First-principles data

Q: What does HISS give for hydrogen interstitial (H_i) in amorphous In-W oxide with In:W = 14:1 (avg. over sites) (remark: a learned potential made the glass; leaves out levels buried in the valence band, so may be too shallow)?
A: The filled Kohn-Sham level of H relative to the conduction band minimum (charge -1) is -2.67 eV.